First-principles data

Formula	Symmetry	System	Theory	Remark	Result
thermal ALD of Rh on Rh(111) from Rh(acac)3, then N2H4	-	doses: 10 Pa for 2 s then 100 Pa for 10 s, with 5 s purges, acac: acetylacetonate	a mean-field microkinetic model on r2SCAN+rVV10//rev-vdW-DF2 (worse than guessing on published processes)	this model missed its lab check; the model has no sink for the precursor's carbon, so any that stays limits growth; the slab's lower magnetic state isn't used; no growth of Rh, with solid C favoured; that may be false, as this functional puts deposition too far uphill	net Rh GPC at 100 °C 0.00 atoms/nm²; net Rh GPC at 200 °C 0.014 atoms/nm²
gaseous RuCl2	-	name: ruthenium dichloride	PBE0-D3(BJ)//ωB97X-D3(BJ)	not checked against measurements	vertical ionization energy 9.93 eV; first adiabatic ionization energy 9.65 eV; vertical first electron affinity 2.42 eV; AEA 2.48 eV; vertical detachment energy (VDE) of the anion 2.56 eV
interstitial hydrogen in amorphous indium gallium zinc oxide (In:Ga:Zn = 2:1:1)	-	mean across 6 OH sites, each with 2 In and 1 Zn next to its O, Fermi level at the bottom of the conduction band, with respect to ½H2	HSE06	a learned potential made the glass; not checked against measurements	ΔEf (charge +1) -0.73 eV
BeTa2	I4/mcm	crystal structure from r2SCAN	r2SCAN + spin-orbit coupling	-	⟨vF⟩ 4.19 ×10⁵ m/s
the asymmetric 43° grain boundary (-6 4 2 11)/(3 -2 -1 -1) in hcp Ru	-	-	r2SCAN + Landauer transport	this method missed its lab check	specific resistance (resistance × area) 0.814 fΩ m²; mean probability of electron backscattering into the (-6 4 2 11) grain for incidence from that grain 59.8 %; mean probability of electron backscattering into the (3 -2 -1 -1) grain for incidence from that grain 54.0 %; Landauer conductance per unit cross-sectional area 0.6991 ×10¹⁵ S/m²
hydroxylated (001) surface of monoclinic HfO2 with 7.6 bridging OH groups per nm²	-	Cl atom (in Cl4Ta; bonded to Ta; one of 2 alike) of the adsorbed product of the step O-H* + TaCl5 → O-TaCl4* + HCl, adsorption density 0.95 nm⁻²	PBEsol ΔSCF on r2SCAN+rVV10 geometries	not checked against measurements; the product may have lower forms	Cl 2p3/2 binding energy shift relative to the average over inequivalent Cl atoms bonded to Ta in gas-phase TaCl5 -2.16 eV
surface-bound CHC on the Ni-terminated (100) plane of delta-phase Ni2Si (unit-cell axes b < a < c)	-	in-plane cell area 1.05 nm²	rev-vdW-DF2	the surface itself rearranges; at best metastable in rev-vdW-DF2	work function Φ at 11.5 nm⁻² 3.44 eV; Bader net charge per adsorbed species (mean) at 11.5/nm² -1.09 e
missing oxygen atom in amorphous In-Ga oxide with an In-to-Ga atomic ratio of 2:1	-	averaged over 5 O sites, each coordinated by 4 In	HSE06	a learned potential made the glass; probably too shallow; leaves out levels buried in the valence band; some of its traps are shallow in r2SCAN, and may ionise in a larger cell	filled KS defect level vs. CBM, q = 0 -0.91 eV
Si	-	interstitial O atom, charge 0, C2 symmetry, local vibrational mode: the 2nd highest of 2, mostly of atoms other than the defect's O	PBEsol at r2SCAN's lattice	-	harmonic vibrational frequency (64-site supercell, single k-point) 606 cm⁻¹
Pt	Fm-3m	interstitial N atom, energetically preferred site, N with 4 neighboring Pt	r²SCAN	run without spin, though r2SCAN would give the crystal moments; rough, from a coarse k-mesh	relaxation volume ΔV_rel 11.9 Å^3
fluorinated wurtzite ZnO(10-10), with 11.9 F per nm²	-	surface F atom (bonded to 3 Zn; 3.2 Å below the adsorbate-free surface's top heavy atom) beside reacted HCOOH (split into CHO2 (on Zn) and H (on O)), adsorption density 0.75 nm⁻²	r2SCAN on r2SCAN+rVV10 geometries	the surface is metastable, as it has a lower form; other products may be lower	net Bader charge of the fluorine atom in the ground state -0.79 e; F Bader charge (core-hole state, incl. hole charge) -0.07 e
gaseous W(CO)(N2)	-	name: carbonyl(dinitrogen)tungsten	ωB97M-V//ωB97X-D3(BJ)	spin-contaminated	W(6s) character of the attached electron's orbital at the anion's equilibrium geometry 63 %; W(5d) character of the attached electron's orbital at the anion's equilibrium geometry 10 %; excess-electron orbital weight outside the occupied free-atom shells (relaxed anion) 20 %; RMS radius of the excess-electron orbital in the relaxed anion 2.1 Å
densified vitreous SiO2	-	one Cl2 molecule, at the minimum-energy site of one simulation cell, centre 2.48 Å from the closest atom of the guest-free glass, closest contact Cl···O = 2.61 Å	PBE0-D3(BJ) on r2SCAN+rVV10 geometries	not checked against measurements; the glass is a bond-switching model; for the intact gas, which may also react with the glass	solution energy E_sol (gas-phase reference, negative = bound) 0.41 eV
Co_i in a-SiOCN:H (11% H)	-	defect charge +1, EF at mid-gap, mean over cells (lowest-energy site in each)	PBEsol on r2SCAN geometries	not checked against measurements; the glass is a bond-switching model; this method may prefer other sites	solution energy relative to bulk Co 3.21 eV; solution energy relative to an isolated Co atom -2.61 eV
WC	P-6m2	vacancy-mediated Mg diffusion, substituting for W, as a complex with a vacant W site	r²SCAN	not checked against measurements; activation energies built on it missed their lab check	barrier to migration parallel to the (001) plane 3.50 eV; upper bound on the barrier to 3D long-range migration, Em 4.11 eV; highest saddle-point energy for solute jumps, relative to the most stable solute–vacancy pair 1.15 eV
a-Si3N4 with 4.3 NH2/nm² and 4.3 NH/nm²	-	reaction N-H* + Hf(OtBu)4 → N-Hf(OtBu)3* + tBuOH (Hf(OtBu)4 = tetrakis(tert-butoxo)hafnium) at a full inhibitor layer of acetylacetone (enol) (bound by Hacac + NH2* → C5H7O2* + NH3; 3.4 per nm²), less one molecule per cell,, A = 1.16 nm² per cell	r2SCAN+rVV10	one patch of a glass that a learned potential made; the slab has a lower form	net Bader charge of the reacting N atom at the TS -1.81 e; net Bader charge of the reacting H atom at the TS 0.59 e; net Bader charge of the reacting Hf atom at the TS 2.65 e; net Bader charge of the reacting O atom at the TS -1.22 e
alpha-TeO2	P41212	Sn on Te's site	r2SCAN with HSE06 band edges	a further charge may be stable	most positive stable charge 0.00 e; lowest charge state that is stable -2 e
an O vacancy holding one H in amorphous In-Ga-Zn oxide (In:Ga:Zn = 3:1:1)	-	charge 0, with H bonded to Zn at 1.67 Å, Zn at 2.00 Å, and 2.68 Å from the nearest O	r²SCAN	a learned potential made the glass	QTAIM charge of H -0.46 e
TiRh3	Pm-3m	r2SCAN structure	HSE06 + Boltzmann transport with a constant relaxation time	the same calculation in r2SCAN missed its lab check on Hall coefficients for a constant mean free path	ordinary Hall coefficient for ωcτ ≪ 1 at 295 K (RH < 0 for electrons) 2.36 ×10⁻¹⁰ m³/C
CrB-type ScSi	Cmcm	axis convention c < a < b	RPBE + Boltzmann transport with electron-phonon scattering	the same calculation in r2SCAN missed its lab check	phonon-limited electrical resistivity along a at 295 K 50.6 μΩ cm; electrical resistivity due to phonon scattering at 295 K, current along b 32.0 μΩ cm; ρph along the c axis at 295 K 9.32 μΩ cm; phonon-limited resistivity 3/Tr(σ) at 295 K 18.9 μΩ cm; EMFP at 295 K (ρλ product / phonon-limited resistivity) 8.43 nm
Cu	Fm-3m	solute Ru on the (111) surface, surface: vicinal (332) (unreconstructed), step: B (close-packed, triangular microfacet), terrace width: 11.7 Å, coverage: 1 Ru/7.6 Å of step, configuration: step-attached adatom	PBEsol	-	Ru magnetic moment 1.4 μ_B
amorphous In-Ga mixed oxide with a molar In-to-Ga ratio of 1:5	-	Ga atom (neighbours O at 1.86, 1.87, 1.89, 2.07 and 2.21 Å; nearest metal Ga at 2.72 Å; 3.47 Å from the defect) at interstitial H (charge +1; as a hydroxyl; nearest metals Ga at 2.3 Å, Ga at 2.6 Å, Ga at 2.6 Å, Ga at 2.7 Å and Ga at 2.9 Å)	LAK ΔSCF on r2SCAN geometries	not checked against measurements; a learned potential made the glass; without the cell's charged background, about 0.2 eV higher per unit of positive charge	ΔEB(Ga 2p) with respect to the pristine-film Ga average 0.73 eV
Mo	Im-3m	free-standing 1.01 nm diameter [100] nanowire, periodic cell containing 16 atoms	PBEsol on rescaled r2SCAN geometries	-	electronic density of states at the Fermi energy, N(EF) 0.992 states/(eV atom)
W(110) (clean surface)	-	reaction Mo(C6H6)2 → Mo(C6H6)* + C6H6* at a full inhibitor layer of acetylacetone (enol) (bound by Hacac → C5H7O2* + ½ H2; 2.7 per nm²), 1.48 nm² periodic slab, gas held at 10 Pa	transition-state theory on optB88-vdW//r2SCAN+rVV10	not checked against measurements; a structure isn't fully relaxed; from a constrained structure, not a true saddle; the inhibitors move aside, over an unknown barrier; with estimated vibrations	log10 of the first-order rate constant for reaction of the adsorbed species, in s⁻¹, at 250 °C -46.0
gaseous WH2F⁺	-	triplet, cation of: fluorodihydridotungsten	PBE0-D3(BJ)//ωB97X-D3(BJ)	the singlet is spin-contaminated, so the true gap is probably about twice this	relative electronic energy of the singlet (triplet = 0) 0.40 eV
β-ZrF4(100)	-	reaction Zr* + F* + Htfac(g) → Zr(tfac)* + HF(g) (tfac = trifluoroacetylacetonate) at a top Zr atom (originally bonded to 6 F), 1.54 nm² cell	ωB97M-V//r2SCAN+rVV10	not checked against measurements	ligand-uptake reaction energy -0.95 eV
bilayer of α-In2Se3 (fourfold side down) on α-In2Se3 (fourfold side up) midway between AcBbA BcCaB and AcBbA CaAbC stacking	-	in-plane lattice strained -2% along both axes, site letters run upward, cations lowercase and anions uppercase	optB86b-vdW	not checked against measurements; a layer's own planes slip at some shifts, so it may keep its form only by symmetry; sensitive to the choice of valence shells	E − E(AcBbA BcCaB) 18.24 meV per unit cell; perpendicular distance between facing atomic planes of neighbouring layers 3.190 Å
[Pd(C3H4N2)(OH)(H2O)2]⁺ in aqueous solution	-	square planar, singlet, ligand bound by 1 ring N, protonated at ring N; ligand, in any protonation state: imidazole	ωB97M-V/SMD//B3LYP-D4 with no outer waters	-	partial charge on Pd from IAO population analysis 0.95 e; intrinsic atomic orbital charge on the imidazole ligand 0.31 e; mean q_IAO per H₂O ligand 0.16 e; hydroxide ligand IAO charge -0.59 e; highest IAO charge on any H atom 0.444 e
a-InGaZnO4 (cooling rate 270 K/ps)	-	O atom (bonded to 1 In, 1 Ga and 1 Zn at 1.83 to 2.11 Å), quenched structure 1, no defects	r²SCAN	such values missed their lab check; a learned potential made the glass	NQCC C_Q for ¹⁷O 5.11 MHz; asymmetry parameter of the nuclear quadrupole interaction 0.61
CH4 adsorbed on a free monolayer of WS2	-	coverage 0.72 per nm², intact	rev-vdW-DF2//r2SCAN+rVV10	not checked against measurements	adsorption energy (negative if bound) -0.12 eV
reaction CH3COOH + Sn(OH)3(OSn(OH)3) → Sn(OH)3(OC(O)(CH3)) + Sn(OH)4 in aqueous solution	-	undissociated species, c = 1 mol/L, pure H2O as implicit solvent only	r2SCAN-D4/SMD//B3LYP-D4	checked against only a few measurements	free energy of reaction ΔGr (T = 25 °C) 12.4 kJ mol⁻¹
gas-phase reaction AlMe2(NEtMe) → AlMe2 + NEtMe	-	-	ωB97M(2)//PBE0-D3(BJ)	not checked against measurements	bond dissociation energy at 298 K (as an enthalpy) 402.3 kJ mol⁻¹